Calculations on Bi2MgO4 (C2/m, #12) with HSE06 yield a lattice parameter along the a axis of 10.34 angstrom, a b lattice parameter of 3.365 angstrom, a unit cell dimension c of 6.727 angstrom, a theoretical density of 7.930 g/cm3, a mean nearest-neighbor separation of 2.088 angstrom and a cell angle beta (conventional cell) of 115.0 deg.

With r2SCAN, we obtain for tantalum substituting for silicon (site 3 of 4) in HfSi2C3 (P3m1, #156) (1 out of 16) a lattice parameter along the a axis of 3.246 angstrom, a unit cell dimension c of 16.16 angstrom, a mean distance between the dopant and its 4 nearest neighbours of 2.057 angstrom and a lattice volume change on a per-atom basis of 1.317 %.

With r2SCAN, we obtain for Zr5HfN5 (C2/m, #12) a lattice parameter along the a axis of 10.26 angstrom, a b lattice parameter of 4.589 angstrom, a unit cell dimension c of 6.456 angstrom, a theoretical density of 8.129 g/cm3, a mean nearest-neighbor separation of 2.247 angstrom and a cell angle beta (conventional cell) of 108.6 deg.

Calculations on PtSn3S5Te3 (Cm, #8) with rVV10 yield a lattice parameter along the a axis of 24.89 angstrom, a b lattice parameter of 3.871 angstrom and a unit cell dimension c of 6.697 angstrom.

With r2SCAN, we obtain for Al3In3B2N8 (Cmm2, #35) a lattice parameter along the a axis of 6.231 angstrom, a b lattice parameter of 6.267 angstrom and a unit cell dimension c of 8.829 angstrom.

With r2SCAN, we obtain for YInSe3 (P21/m) a lattice parameter along the a axis of 7.324 angstrom, a b lattice parameter of 4.182 angstrom, a unit cell dimension c of 10.71 angstrom, a theoretical density of 4.721 g/cm3, a mean nearest-neighbor separation of 2.658 angstrom and a cell angle beta (conventional cell) of 109.2 deg.

With r2SCAN, we obtain for O substituting for N in Ga6NP2As3 (Pm) (1 in 4) a lattice parameter along the a axis of 6.630 angstrom, a b lattice parameter of 3.883 angstrom, a unit cell dimension c of 9.332 angstrom, a mean distance between the dopant and its 4 nearest neighbours of 2.328 angstrom and a lattice volume change on a per-atom basis of 1.379 %.

Calculations on bismuth substituting for lead in CrPbCs2Cl6 (I4/m, #87) (1 out of 4) with PBEsol yield a lattice parameter along the a axis of 7.444 angstrom, a unit cell dimension c of 10.53 angstrom, a mean distance between the dopant and its 6 nearest neighbours of 2.757 angstrom and a lattice volume change on a per-atom basis of 0.061 %.

With r2SCAN, we obtain for gallium substituting for boron in orthorhombic ruthenium diboride (25% Ga substitution) a lattice parameter along the a axis of 2.931 angstrom, a b lattice parameter of 5.127 angstrom, a unit cell dimension c of 4.246 angstrom and a lattice volume change on a per-atom basis of 18.11 %.

Calculations on SrRhAs (P213) with r2SCAN yield a lattice parameter along the a axis of 6.528 angstrom, a theoretical density of 6.338 g/cm3, a mean nearest-neighbor separation of 2.659 angstrom and a minimum nearest-neighbour distance of 2.364 angstrom.

With HSE06, we obtain for CdHgZnS3 (P21) a lattice parameter along the a axis of 7.030 angstrom, a b lattice parameter of 6.616 angstrom, a unit cell dimension c of 7.032 angstrom, a theoretical density of 5.562 g/cm3, a mean nearest-neighbor separation of 2.418 angstrom and a cell angle beta (conventional cell) of 120.0 deg.

With r2SCAN, we obtain for Ba2Mg6Ge3 (P31m) a lattice parameter along the a axis of 8.504 angstrom and a unit cell dimension c of 4.629 angstrom.

Calculations on N substituting for O (next to 1 Fe) in Sr4FeSbO8 (Cmmm) (1 in 16) with r2SCAN (remark: not the ground state) yield a lattice parameter along the a axis of 5.607 angstrom, a b lattice parameter of 12.55 angstrom, a unit cell dimension c of 5.603 angstrom, an average distance from the dopant site to its nearest neighbor of 1.745 angstrom and a lattice volume change on a per-atom basis of -0.175 %.

Calculations on hydrogen substituting for nitrogen (site 1 of 7) in NbTi3Zr3N7 (Cm, #8) (1 out of 21) with r2SCAN yield a lattice parameter along the a axis of 10.35 angstrom, a b lattice parameter of 3.130 angstrom, a unit cell dimension c of 9.388 angstrom, a mean distance between the dopant and its 6 nearest neighbours of 2.281 angstrom and a lattice volume change on a per-atom basis of -0.022 %.

With PBEsol, we obtain for In5ZnMg4 (P4/mmm, #123) a lattice parameter along the a axis of 3.175 angstrom, a unit cell dimension c of 21.70 angstrom, a theoretical density of 5.592 g/cm3, a mean nearest-neighbor separation of 3.105 angstrom and a minimum nearest-neighbour distance of 3.026 angstrom.

With r2SCAN, we obtain for LaNbPO (P4/nmm) a lattice parameter along the a axis of 4.047 angstrom and a unit cell dimension c of 9.262 angstrom.

Calculations on Mg4Ca3Sr (P4/mmm, #123) with r2SCAN yield a lattice parameter along the a axis of 5.683 angstrom and a unit cell dimension c of 8.105 angstrom.

With r2SCAN, we obtain for RhBa2 (P-3m1, #164) a lattice parameter along the a axis of 4.539 angstrom and a unit cell dimension c of 21.59 angstrom.

Calculations on NiFe3Mn (R3m, #160) with PBEsol (remark: doubtful) yield a lattice parameter along the a axis of 2.424 angstrom, a unit cell dimension c of 30.01 angstrom, a theoretical density of 9.171 g/cm3, a mean nearest-neighbor separation of 2.399 angstrom and a minimum nearest-neighbour distance of 2.379 angstrom.

With HSE06, we obtain for In2AgNaTe4 (I-42m, #121) a lattice parameter along the a axis of 6.419 angstrom, a unit cell dimension c of 14.01 angstrom, a theoretical density of 5.011 g/cm3, a mean nearest-neighbor separation of 2.844 angstrom and a minimum nearest-neighbour distance of 2.819 angstrom.

Calculations on Sr3Zr2RuO9 (P4/mmm) with r2SCAN yield a lattice parameter along the a axis of 4.083 angstrom and a unit cell dimension c of 12.23 angstrom.

Calculations on O substituting for C (next to 1 Hf and 5 Ti) in Hf2Ti3C4 (C2/m) (1 in 12) with r2SCAN yield a lattice parameter along the a axis of 10.31 angstrom, a b lattice parameter of 3.145 angstrom, a unit cell dimension c of 7.684 angstrom, a mean distance between the dopant and its 6 nearest neighbours of 2.224 angstrom and a lattice volume change on a per-atom basis of -0.584 %.

With PBEsol, we obtain for Mn2NbHf (P4/mmm, #123) a lattice parameter along the a axis of 3.066 angstrom, a unit cell dimension c of 6.164 angstrom, a theoretical density of 10.92 g/cm3, a mean nearest-neighbor separation of 2.640 angstrom and a minimum nearest-neighbour distance of 2.620 angstrom.

With r2SCAN, we obtain for O substituting for N (site 2 of 6) in HfZrTi4N6 (P3m1) (1 in 24) a lattice parameter along the a axis of 3.081 angstrom, a unit cell dimension c of 15.04 angstrom, a mean distance between the dopant and its 6 nearest neighbours of 2.271 angstrom and a lattice volume change on a per-atom basis of 0.148 %.

Calculations on lead substituting for magnesium in AgMgSr2 (Fm-3m, #225) (1 out of 8) with r2SCAN yield a lattice parameter along the a axis of 8.085 angstrom, a mean distance between the dopant and its 8 nearest neighbours of 3.419 angstrom and a lattice volume change on a per-atom basis of -0.185 %.

With r2SCAN, we obtain for arsenic substituting for nitrogen in Zn2AcPN4 (I-42m, #121) (1 out of 16) a lattice parameter along the a axis of 5.454 angstrom, a unit cell dimension c of 7.287 angstrom, an average distance from the dopant site to its nearest neighbor of 2.272 angstrom and a lattice volume change on a per-atom basis of 8.236 %.

With r2SCAN, we obtain for nitrogen substituting for carbon (next to 4 Si) in TiSi4C5 (Imm2, #44) (1 out of 25) a lattice parameter along the a axis of 3.108 angstrom, a b lattice parameter of 15.80 angstrom, a unit cell dimension c of 4.406 angstrom, a mean distance between the dopant and its 4 nearest neighbours of 1.922 angstrom and a lattice volume change on a per-atom basis of -0.482 %.

Calculations on sodium substituting for vanadium in zircon lutetium orthovanadate (1 out of 6) with HSE06 yield a lattice parameter along the a axis of 7.141 angstrom, a unit cell dimension c of 6.261 angstrom, a mean distance between the dopant and its 4 nearest neighbours of 2.095 angstrom and a lattice volume change on a per-atom basis of 3.846 %.

Calculations on P substituting for S in K2WO3S (P-1) (1 in 4) with HSE06 yield a lattice parameter along the a axis of 13.06 angstrom, a b lattice parameter of 6.267 angstrom, a unit cell dimension c of 7.840 angstrom, an average distance from the dopant site to its nearest neighbor of 2.346 angstrom and a lattice volume change on a per-atom basis of 0.952 %.

With r2SCAN, we obtain for Pb substituting for Zr in Hf2ZrTiN4 (P4/mmm) (1 in 4) a lattice parameter along the a axis of 4.524 angstrom, a unit cell dimension c of 4.528 angstrom, a mean distance between the dopant and its 6 nearest neighbours of 2.358 angstrom and a lattice volume change on a per-atom basis of 2.729 %.

Calculations on InBiTe3 (Cm, #8) with rVV10 yield a lattice parameter along the a axis of 7.639 angstrom, a b lattice parameter of 4.451 angstrom, a unit cell dimension c of 10.51 angstrom, a theoretical density of 6.812 g/cm3, a mean nearest-neighbor separation of 3.030 angstrom and an average nearest-neighbor distance around Te (CN = 3) of 3.098 angstrom.

With r2SCAN, we obtain for chlorine substituting for selenium (4-fold site) in Ti3Se4 (P63/m, #176) (1 out of 16) a lattice parameter along the a axis of 9.872 angstrom, a unit cell dimension c of 3.581 angstrom, a mean distance between the dopant and its 4 nearest neighbours of 2.597 angstrom and a lattice volume change on a per-atom basis of -0.331 %.